Calculated properties

formula & symmetry & case & theory & remark & result \\
\hline
pre-reaction complex of the gas-phase ligand exchange Ti(CH$_{3}$)Cl$_{3}$ + BH$_{3}$ → TiHCl$_{3}$ + BH$_{2}$CH$_{3}$ & - & singlet & ωB97M-V//ωB97X-D3(BJ) & not checked against measurements & ΔH(298 K) relative to separated reactants -60.1 kJ/mol \\
OH-terminated m-HfO$_{2}$($\bar{1}$11) (terminal OH: 2.3 nm⁻², bridging OH: 2.3 nm⁻²) & - & Ga atom (bonded to 3 C, and to O of the surface) of intact adsorbed GaMe3, coverage 0.76 per nm² & r2SCAN+rVV10 & - & shortest Ga-C bond distance 1.97 Å; max. Ga-C bond distance 2.00 Å; adsorbate–substrate bond distance d(Ga–O) 2.07 Å; vertical distance above the highest heavy atom of the adsorbate-free surface 1.5 Å \\
sapphire (Al$_{2}$O$_{3}$) & - & vacancy–N complex (VO–NO), charge +2, spin 1/2, about C1 symmetry, nucleus: O with 4 Al at 1.83 to 2.02 Å, 2.6 Å from the atom with the most spin & HSE06 & - & p-projected spin magnetization within the atom's PAW sphere 0.027 electrons \\
Ca-doped polar orthorhombic Hf$_{0.5}$Zr$_{0.5}$O$_{2}$ (Pca2₁) with Ca on 3.12% of cation sites and charge-compensating vacancies on 1.56% of O sites & - & (111) film at +1% biaxial strain, one quasi-random Zr16Hf15CaO63 cell, uniform polarization reversal with oxygen crossing the cation planes, through Pbcm & r2SCAN+rVV10 & this method missed its lab check; real films switch at far lower fields & ideal coercive field from the steepest point of the switching energy profile, forward 18.3 MV/cm; intrinsic coercive field for backward switching, from the steepest slope of the energy path 16.6 MV/cm \\
wurtzite AlN with Be on 2.08% of the cation sites and O on 2.08% of the anion sites & - & stress-free, one quasi-random Al47BeN47O cell, uniform polarization reversal through the layered hexagonal structure & PBEsol & not checked against measurements & ΔE$_{sw}$ (switching barrier) 193.8 meV per formula unit; energy difference between the reversed and initial states at fixed dopant positions 0.0 meV per formula unit; P$_{sp}$ (half the switching charge along c) 133.5 μC/cm² \\
adsorbate-free Rh (111) facet & - & C atom (bonded to 3 H and Si; C-Si 1.86 Å; one of 5 alike) of intact adsorbed SiMe3(NHSiMe3), coverage 1.01 per nm² & PBEsol ΔSCF on r2SCAN+rVV10 geometries & not checked against measurements; at best metastable, as a reacted form is lower & core-level C 1s binding-energy shift (relative to C bonded to 3 H and Si in gaseous SiMe3(NHSiMe3), after adding the adsorbate-free surface's work function) -0.76 eV \\
BH$_{2}$F/Ru(0001) & - & - & detailed balance with unit sticking on RPBE//rev-vdW-DF2 & the same calculation in rev-vdW-DF2 missed its lab check on binding energies; a bond is so stretched that an adsorbate may be little more than its pieces & lg(k$_{des}$/s⁻¹) at T = 200 °C -1.5; lg(k$_{des}$/s⁻¹) at T = 300 °C 1.5; lg(k$_{des}$/s⁻¹) at T = 400 °C 3.6 \\
TiCl$_{4}$-adsorbed hydroxylated m-ZrO$_{2}$ (001) surface, 7.5 bridging OH groups/nm² & - & coverage 0.93 per nm², reacted: split into TiCl3 (on O and Zr) and Cl (on Zr), 1 Ti-Cl bond opened & RPBE-D3//r2SCAN+rVV10 & not checked against measurements; other products may be lower & reactive adsorption energy relative to the gas-phase molecule (negative = exothermic) -1.39 eV \\
[Sn(OH)$_{3}$(H$_{2}$O)$_{3}$]⁺(aq) & - & octahedral, singlet & ωB97M-V/SMD//B3LYP-D4 with no outer waters & - & lowest Sn–OH Wiberg bond index 0.64; greatest Wiberg bond index from Sn to a hydroxido ligand 0.66; min. Sn–O(aqua) Wiberg bond order (WBO) 0.30; maximum tin–water bond order (Wiberg) 0.31 \\
gaseous RuH(PF3)4 & - & name: hydridotetrakis(trifluorophosphine)ruthenium & ωB97X-D3(BJ) & - & largest P–Ru–P bond angle 154 degrees \\
dried amorphous SiO2, with strained, exposed Si and 1.4 free OH per nm² & - & Ta atom (in Cl5Ta; bonded to 5 Cl, and to O of the surface) of reacted TaCl5 (inserted into a surface Si-O bond), coverage 0.69 per nm² & r2SCAN ΔSCF on r2SCAN+rVV10 geometries & not checked against measurements; one small patch, and a learned potential made the glass; the surface is metastable, as it has a lower form; other products may be lower; less sure for a transition metal in a compound & shift in Ta 4f7/2 core ionisation energy relative to tantalum attached to 5 Cl in TaCl$_{5}$ gas -1.08 eV; ΔBE_initial(Ta 4f7/2) vs. Ta bonded to 5 Cl in TaCl$_{5}$(g) -0.30 eV; screening contribution to the Ta 4f7/2 binding energy shift with respect to Ta bound to 5 Cl atoms in gaseous TaCl$_{5}$ -0.78 eV \\
HF/Co(0001) & - & - & detailed balance with unit sticking on RPBE//rev-vdW-DF2 & the same calculation in rev-vdW-DF2 missed its lab check on binding energies & lg(k$_{des}$/s⁻¹) at T = 200 °C 13.1; lg(k$_{des}$/s⁻¹) at T = 300 °C 13.1; lg(k$_{des}$/s⁻¹) at T = 400 °C 13.1 \\
Mo3Al & Pm-3n & 0.2 at.% excess Al & RPBE + transition-state theory with r2SCAN vibrations & the same calculation in r2SCAN missed its lab check on diffusion in compounds; a lower path may exist & activation energy for net-transport (not tracer) diffusion of Al at 300 °C 5.09 eV; log₁₀ of the Al diffusivity for net mass transport (not the tracer diffusivity) in cm²/s at 100 °C -70.9; log₁₀ of the Al diffusivity for net mass transport (not the tracer diffusivity) in cm²/s at 300 °C -47.0; log₁₀ of the Al diffusivity for net mass transport (not the tracer diffusivity) in cm²/s at 400 °C -40.3 \\
TiSi & Pnma & interstitial O & r2SCAN & not checked against measurements & ΔE$_{f}$ relative to the most stable O site (Ti-rich limit set by E$_{f}$ = 0 for a native defect) 2.52 eV; ΔE$_{f}$ relative to the most stable O site (Si-rich limit set by E$_{f}$ = 0 for a native defect) 0.48 eV; formation energy above that of the most favorable O site, for chemical potentials at the middle of their allowed range 0.77 eV \\
the aqueous cleavage of the Si-O bond of SiH-O at a corner of the cage Si4O6, whose other corners bear H (a cluster model of hydrogen silsesquioxane) by acid hydrolysis with H3O⁺ & - & 3 further explicit waters, etchant at 1 mol/L, associative path & LC-ωPBE-D3(BJ)/SMD//B3LYP-D4 & this method missed its lab check; probably too high, as the hydronium must stay beside the bond & Gibbs free energy barrier at 25 °C (largest rise from the reactants or any preceding minimum) 65.4 kJ/mol; log10 of the Eyring rate constant per bond (s⁻¹) at 25 °C and 1 M etchant 1.3 \\
SiGe:P (F-43m, [P] = 1.5×10²¹ cm⁻³, 6.25% of the Si sublattice) & - & ordered alloy, periodic array of neutral dopants, at the undoped r2SCAN lattice, no spin-orbit coupling & LAK on r2SCAN geometries & the same calculation in HSE06 missed its lab check & computed energy gap change due to doping, between the band edges of host character 0.007 eV \\